Computed values

Formula  Space group  Case  Method  Remark  Result
AgBSe<sub>2</sub>  I-42d  -  r²SCAN  -  NLO coefficient d<sub>powder</sub> 21.4 pm/V; max. d<sub>SHG</sub> (all polarizations parallel) 29.2 pm/V; Miller δ 0.060 pm/V
SrYAuSe3  P21/m  -  r²SCAN + spin-orbit coupling  The undoped crystal's own electrons and holes change the coefficient by 10 μV/K or more up to 10¹⁹ per cm³ at 600 K and up to 10¹⁹ at 900 K, and the second set's often at heavier doping and lower temperature too. Those values, of which some even have their sign reversed, hang on the gap, and on giving electrons and holes the same relaxation time. r2SCAN usually makes a gap too narrow. HSE06 gives these bands a gap of 0.91 eV  electrical conductivity per relaxation time σ/τ of the undoped material at room temperature 0.00076 ×10¹⁸ per Ω m s; electrical conductivity per relaxation time σ/τ of the undoped material at 600 K 0.10 ×10¹⁸ per Ω m s; electrical conductivity per relaxation time σ/τ of the undoped material at 900 K 0.64 ×10¹⁸ per Ω m s
ordered Ba<sub>0.25</sub>Sr<sub>0.75</sub>S  P4/mmm  -  r²SCAN+rVV10  -  rms displacement of Ba along c at 298 K 0.096 angstrom; rms displacement of Ba perpendicular to c at 298 K 0.088 angstrom; rms displacement of Sr along c at 298 K 0.093 angstrom; rms displacement of Sr perpendicular to c at 298 K 0.097 angstrom; rms displacement of S along c at 298 K 0.098 angstrom; rms displacement of S perpendicular to c at 298 K 0.098 angstrom
FeKSe<sub>2</sub>  C2/c  at 300 K  r²SCAN+rVV10  -  Λ<sub>median</sub> of heat-carrying phonons 7.8 nm; median group speed of heat-conducting phonon modes 1.6 km s⁻¹; κ-weighted median phonon relaxation time 4.3 ps
SrO2  C2/c  electrons  r²SCAN + spin-orbit coupling  -  absolute Seebeck coefficient S(T = 300 K) at doping level N = 1e+18 cm⁻³ -571 μV K⁻¹; absolute Seebeck coefficient S(T = 300 K) at doping level N = 1e+19 cm⁻³ -376 μV K⁻¹; absolute Seebeck coefficient S(T = 300 K) at doping level N = 1e+20 cm⁻³ -204 μV K⁻¹; absolute Seebeck coefficient S(T = 300 K) at doping level N = 1e+21 cm⁻³ -129 μV K⁻¹
ordered AlSb<sub>0.75</sub>As<sub>0.25</sub>  P-43m  -  r²SCAN  -  rms displacement of Al along one axis at 0 K 5.3 pm; rms displacement of Al along one axis at room temperature 10.0 pm; rms displacement of As along one axis at 0 K 4.3 pm; rms displacement of As along one axis at room temperature 9.2 pm; rms displacement of Sb along one axis at 0 K 3.9 pm; rms displacement of Sb along one axis at room temperature 9.4 pm
cotunnite HfO<sub>2</sub>  Pnma  conduction-band electrons  HSE06 + spin-orbit coupling  -  absolute Seebeck coefficient S(T = 900 K) at doping level N = 1e+18 cm⁻³ -618 μV K⁻¹; absolute Seebeck coefficient S(T = 900 K) at doping level N = 1e+19 cm⁻³ -420 μV K⁻¹; absolute Seebeck coefficient S(T = 900 K) at doping level N = 1e+20 cm⁻³ -227 μV K⁻¹; absolute Seebeck coefficient S(T = 900 K) at doping level N = 1e+21 cm⁻³ -74 μV K⁻¹
Cu<sub>3</sub>Si  Cmmm  -  r²SCAN  -  superconducting critical temperature T<sub>c</sub> at μ* = 0.10 0.32 K; superconducting critical temperature T<sub>c</sub> at μ* = 0.16 0.00 K
ZrTeS<sub>2</sub>  P2<sub>1</sub>/m  -  r²SCAN and r²SCAN+rVV10  -  max. polar LO freq. 365 cm^-1
HfCuYS<sub>4</sub>  Imma  holes in the valence band  HSE06 + spin-orbit coupling  -  max. power factor/τ (Seebeck magnitude ≥ 100 μV/K, T = 300 K) 4.1 ×10¹⁰ W/(m K² s); max. power factor/τ (Seebeck magnitude ≥ 100 μV/K, T = 600 K) 27 ×10¹⁰ W/(m K² s)
RhYSr<sub>3</sub>O<sub>6</sub>  R-3c  at 600 K  r²SCAN  -  lattice thermal conductivity along the a axis within a single 100 nm grain 2.1 W/mK; lattice contribution to the thermal conductivity along b within one grain of size 100 nm 2.1 W/mK; c-axis κ<sub>ph</sub> within one 100 nm crystallite 3.8 W/mK
RbInSe<sub>2</sub>O<sub>8</sub>  R-3  -  r²SCAN  -  Rb-projected mean phonon frequency 65 cm^-1; In-projected mean phonon frequency 163 cm^-1; Se-projected mean phonon frequency 338 cm^-1; O-projected mean phonon frequency 444 cm^-1
ZnSrAs<sub>2</sub>O<sub>7</sub>  P2<sub>1</sub>/c  at 600 K  r²SCAN  -  lattice thermal conductivity along the a axis 1.5 W/mK; b-axis lattice thermal conductivity 1.4 W/mK; κ<sub>L</sub> along c 1.3 W/mK
HfTe3  P21/m  at 300 K  r²SCAN+rVV10  -  Λ<sub>median</sub> of heat-carrying phonons 30 nm; median group speed of heat-conducting phonon modes 1.7 km s⁻¹; κ-weighted median phonon relaxation time 17 ps
triclinic hilgardite (Ca<sub>2</sub>B<sub>5</sub>O<sub>9</sub>Cl·H<sub>2</sub>O)  P1  -  r²SCAN  -  shortest H–O bond length 0.97 angstrom; shortest B–O bond length 1.36 angstrom; shortest H–Cl bond length 2.27 angstrom; shortest Ca–O bond length 2.38 angstrom
Pd6ScO8  Fm-3m  -  r²SCAN  -  ħω_p 1.5 eV; rms Fermi velocity √⟨v_F²⟩ 0.15 ×10⁶ m/s; D(E<sub>F</sub>) including both spins 0.56 per eV per atom; EPC constant λ 0.13; λ<sub>tr</sub> 0.16; phonon energy at which the cumulative transport electron-phonon coupling reaches half its total 14 meV
ZrBaO<sub>3</sub>  R-3c  holes in the valence band  r²SCAN + spin-orbit coupling  -  absolute Seebeck coefficient S(T = 300 K) at doping level N = 1e+18 cm⁻³ 748 μV K⁻¹; absolute Seebeck coefficient S(T = 300 K) at doping level N = 1e+19 cm⁻³ 550 μV K⁻¹; absolute Seebeck coefficient S(T = 300 K) at doping level N = 1e+20 cm⁻³ 353 μV K⁻¹; absolute Seebeck coefficient S(T = 300 K) at doping level N = 1e+21 cm⁻³ 164 μV K⁻¹
CdCs<sub>3</sub>Br<sub>5</sub>  I4/mcm  -  r²SCAN+rVV10 and r²SCAN  -  wavenumber ν̃ of the most intense IR line 186 cm^-1; I<sub>IR</sub> of the strongest band 133 km/mol; sum of infrared (IR) band intensities 475 km/mol; max. polar LO freq. 206 cm^-1
C<sub>10</sub>H<sub>10</sub>CuN<sub>6</sub>O<sub>6</sub>  P-1  -  r²SCAN+rVV10  -  vibrational Helmholtz free energy at 50 K 185 meV per atom; vibrational Helmholtz free energy at 100 K 184 meV per atom; vibrational Helmholtz free energy at 200 K 177 meV per atom; vibrational Helmholtz free energy at 298 K 166 meV per atom; vibrational Helmholtz free energy at 600 K 112 meV per atom; vibrational Helmholtz free energy at 1000 K 2 meV per atom
Sr<sub>3</sub>Te<sub>2</sub>Se  P-3m1  -  r²SCAN+rVV10  -  formation energy per atom -2.14 eV per atom
MnNa<sub>2</sub>P<sub>2</sub>O<sub>7</sub>  P-1  -  r²SCAN+U and HSE06  -  electronic part of the relative permittivity (ε<sub>el</sub>) 2.52; ionic dielectric constant 6.43; index of refraction (n) 1.59; birefringence Δn 0.012; reflectivity below the band gap 0.052; α<sub>el</sub> 11.6 Å³ per formula unit
NiTi<sub>2</sub>O<sub>10</sub>P<sub>2</sub>  P2<sub>1</sub>/c  at 600 K  r²SCAN+U  -  Λ<sub>median</sub> of heat-carrying phonons 14 nm; median group speed of heat-conducting phonon modes 3.7 km s⁻¹; κ-weighted median phonon relaxation time 3.6 ps
SnPdS<sub>3</sub>  C2/m  holes in the valence band  r²SCAN + spin-orbit coupling  The undoped crystal's own electrons and holes change the coefficient by 10 μV/K or more up to 10¹⁸ per cm³ at 900 K, and the second set's often at heavier doping and lower temperature too. Those values hang on the gap, and on giving electrons and holes the same relaxation time. r2SCAN usually makes a gap too narrow. HSE06 gives these bands a gap of 1.97 eV  (PF/τ)_max (300 K) 4.7 ×10¹⁰ W/(m K² s); (PF/τ)_max (600 K) 11 ×10¹⁰ W/(m K² s); (PF/τ)_max (900 K) 18 ×10¹⁰ W/(m K² s)
sodalite-type Al<sub>6</sub>Ca<sub>4</sub>O<sub>12</sub>S  I-43m  -  r²SCAN  -  max. polar LO freq. 910 cm^-1